Simulation summary

Task: estimate the PET-OMAD-S (machine-learned potential) result for Si$_{3}$C (P$\bar{4}$m2, No. 115).
Answer: mean atomic volume 14.6 Å³/atom